Calculated properties

optPBE-vdW run on Cu3Y2AlO6 (space group C2/m) finished: atomic volume = 14 A^3/atom
SCAN run on Hg4Se3S (space group Amm2), at 2 GPa finished: calculated energy band gap = 0.0 eV
HSEsol run on Ga3BN2P2 (space group P-4m2), on the lattice of Al3BN2P2 finished: calculated energy band gap = 1.2 eV
HSE06 hybrid DFT run on Cs2PtF4Cl2 (space group I4/mmm), +2% uniaxial strain along [001], other dimensions held finished: calculated minimum direct band gap = 3.643 eV
GGA-PBEsol run on BaMnGe (space group P4/nmm), -3% biaxial strain in the (100) plane, other dimensions held (remark: doubtful: this method may have relaxed the cell to another structure than the given one; without LO-TO splitting) finished: highest-frequency Γ mode without LO–TO splitting = 284 cm-1
GGA-PBEsol run on KHg2InSe4 (space group I222) finished: hole eff. mass (directional harmonic avg.) = 1.197 m_e, G_Hill = 9.19 GPa, Hill-averaged Young's modulus = 23.80 GPa, ν_VRH = 0.296, polycrystalline longitudinal sound velocity = 2.295 km s⁻¹
HSE12 run on LaCoNiP2 (space group I-4m2) (remark: doubtful: it relaxed to a cell whose proportions differ from the given one's by over 8%) finished: wavenumber of the lowest-lying optical phonon at the Brillouin zone centre (negative if imaginary) = 130.6 cm-1
r2SCAN meta-GGA run on Pb6SeTe5 (space group C2/m) (remark: doubtful) finished: average electron effective mass = 0.15 m_e
LAK run on BeCd3Te4 (space group I-42m) finished: atomic volume = 33 A^3/atom
r²SCAN0 run on Pb3Sn3Se2Te4 (space group C2/m), +3% biaxial strain in the (010) plane, other dimensions held finished: calculated minimum direct band gap = 1.315 eV
DFT-LDA run on RhPt2Zn3 (space group P4/mmm) finished: density of states N(E) averaged over approximately EF ± 0.2 eV = 0.225 states/eV per atom
PBEsol+U+D3(BJ)-ATM run on BeMg3Te4 (space group P-43m) finished: static εr = 8
WC run on YIn2Ga2 (space group I4/mmm) finished: density of states N(E) averaged over approximately EF ± 0.2 eV = 0.381 states/eV per atom
GFN1-xTB (tight binding) run on InAl3PAs3 (space group Pmm2), -2% uniaxial strain along [010] finished: strain energy Es = 1.759 meV atom⁻¹, uniaxial normal stress (compression negative) = -1.284 GPa
GGA-PBEsol run on NaLi2P (space group Fm-3m) finished: bulk modulus = 40 GPa
GGA-PBEsol run on YGeS (space group P4/nmm) finished: density of states N(E) averaged over approximately EF ± 0.2 eV = 0.320 states/eV per atom, G_Hill = 54.03 GPa, Hill-averaged Young's modulus = 134.4 GPa, elastic constant C11 = 174.6 GPa, elastic constant C12 = 68.40 GPa, elastic constant C13 = 39.31 GPa
HSE06 hybrid DFT run on ScTa2Ga4 (space group I4/mmm) (remark: doubtful: it includes the strain energy of another functional's geometry) finished: ΔHf = -0.5 eV/atom
PET-OMAD-S (machine-learned potential) run on VRuRhPt (space group Pmmm) finished: bulk modulus = 276 GPa
vdW-DF-C09 run on BaMg2AgGe (space group I4mm) (remark: doubtful: it includes the strain energy of another functional's geometry) finished: ΔHf = -0.4 eV/atom
GGA-PBEsol run on KNa2POS3 (space group Cm), +1.5% biaxial strain in the (001) plane finished: atomic volume = 22 A^3/atom
GGA-PBEsol run on MgZnO2 (space group P4/nmm), at 3 GPa (remark: without LO-TO splitting) finished: highest-frequency Γ mode without LO–TO splitting = 576 cm-1
M06 run on HP3-SiS2, +1.6% biaxial strain in the (110) plane finished: calculated energy band gap = 5.1 eV
r2SCAN meta-GGA run on SrMgCu2Ge2 (space group P-3m1), on the lattice of SrMgZn2Ge2 finished: average nearest-neighbour interatomic distance = 2.686 Å, mean Cu-site bond distance (CN = 3) = 2.487 Å
r2SCAN meta-GGA run on Sr2Mg4BiSb3 (space group Amm2) finished: ΔHf = -0.8 eV/atom
r²SCAN+rVV10 run on Ca2AlTaO6 (space group Fm-3m) finished: hole eff. mass (directional harmonic avg.) = 1.132 m_e
PBEsol+D3(BJ) run on CsCaBr2Cl (space group Cmmm) (remark: doubtful) finished: hole eff. mass (directional harmonic avg.) = 1.136 m_e
PET-OMAD-S (machine-learned potential) run on Mg3AuN (space group Pm-3m) finished: polycrystalline longitudinal sound velocity = 4.934 km s⁻¹, S-wave velocity of the polycrystalline material = 2.807 km s⁻¹, Debye temperature from elastic constants = 375.3 K
HSE06 hybrid DFT run on Hf4N3 (space group I4/mmm) finished: density of states N(E) averaged over approximately EF ± 0.2 eV = 0.331 states/eV per atom
N12 run on NaAgAl2S4 (space group I-4) finished: calculated minimum direct band gap = 3.013 eV
GGA-PBEsol run on LaSnSiSb (space group Pmmm) (remark: doubtful) finished: density of states N(E) averaged over approximately EF ± 0.4 eV = 0.587 states/eV per atom
HSE06 hybrid DFT run on Mg2OS (space group I-42d) finished: calculated energy band gap = 3.7 eV
GGA-PBEsol run on SrB2PtO6 (space group R-3), at 8 GPa finished: atomic volume = 11 A^3/atom